Calculated properties

amorphous indium zinc oxide with an atomic In:Zn ratio of 2:1, O atom (of a hydroxyl; neighbours Zn at 1.98 Å (which has 4 O), In at 2.23 Å (6 O), In at 2.27 Å (6 O); H at 0.969 Å; 0.97 Å from the defect) at an O vacancy holding two H (charge +2; as one H on metal and a hydroxyl; the missing O was bonded to 3 In and 1 Zn; nearest metals In at 2.1 Å, In at 2.1 Å, In at 2.6 Å, Zn at 2.9 Å and In at 3.2 Å)
functional: HSE06 on r²SCAN geometries
remark: such values missed their lab check; a learned potential made the glass
nuclear quadrupole coupling constant C_Q of ¹⁷O: -5.86 MHz
asymmetry parameter η of the electric field gradient tensor: 0.24

amorphous indium zinc oxide with an atomic In:Zn ratio of 1:2, O atom (bonded to 1 In and 3 Zn; 2.95 Å from the defect) at an O vacancy (charge 0; the missing O was bonded to 1 In and 2 Zn; nearest metals Zn at 1.6 Å, Zn at 1.6 Å, In at 1.9 Å, Zn at 3.3 Å and Zn at 3.4 Å)
functional: HSE06 on r²SCAN geometries
remark: such values missed their lab check; a learned potential made the glass
nuclear quadrupole coupling constant C_Q of ¹⁷O: -1.89 MHz

In-Ga-Zn oxide (amorphous, 3:1:1 metal atomic ratio), O atom (bonded to 3 In and 1 Zn; 3.12 Å from the defect) at an O vacancy with one H 2.7 Å away (charge -1; as H on metal; the missing O was bonded to 4 In; the metals nearest to the vacant site are In at 1.9 Å, In at 2.3 Å, In at 2.6 Å, In at 2.7 Å and In at 2.8 Å)
functional: DFT-r2SCAN
remark: such values missed their lab check; a learned potential made the glass; it may ionize in a larger cell; metals trap two of the electrons, and in HSE06 such forms are almost never as stable as charge +1
nuclear quadrupole coupling constant C_Q of ¹⁷O: -2.68 MHz
asymmetry parameter η of the electric field gradient tensor: 0.83

amorphous indium zinc oxide with an atomic In:Zn ratio of 5:1, O atom (bonded to 4 In; 3.09 Å from the defect) at an O vacancy holding two H (charge +2; as one H on metal and a hydroxyl; the missing O was bonded to 3 In; nearest metals In at 2.0 Å, In at 2.3 Å, In at 2.7 Å, Zn at 2.8 Å and In at 3.5 Å)
functional: LAK on r²SCAN geometries
remark: such values missed their lab check; a learned potential made the glass
nuclear quadrupole coupling constant C_Q of ¹⁷O: -1.75 MHz